DFT results

Within r2SCAN with spin–orbit coupling, orthorhombic CaLu2O4 [No. 62] is found to have a r2SCAN gap with SOC of 3.84 eV.